Compound  Symmetry  Functional  Bulk modulus [GPa]
Ca3Pt2Au  P4/mmm  MACE-MPA-0 (machine-learned potential)  62
SrMgPCl  P3m1  PET-OMAD-S+D3(BJ) (machine-learned potential)  49
BeCuAgGeS4  I-4  MACE-MPA-0 (machine-learned potential)  69
CaGeTe2  P4/mmm  PET-MAD-S 1.6 (machine-learned potential)  45
Ga5P2AsSb2  I-4m2  GAM  53
Mg2CdZnO4  P4mm  DFT (PBEsol)  155
Pt2CuB  Imma  DFT (PBEsol)  200
Zr3S3Se2Te  P3m1  rVV10  35
YAuSTe  R-3m  rVV10  45
Cs4TlCl5  I4  DFT (PBEsol)  15
lithium metagermanate (Li2GeO3)  Cc  MACE-MPA-0+D3(BJ) (machine-learned potential)  78
Sr4PtPd  C2/m  DFT (PBEsol)  19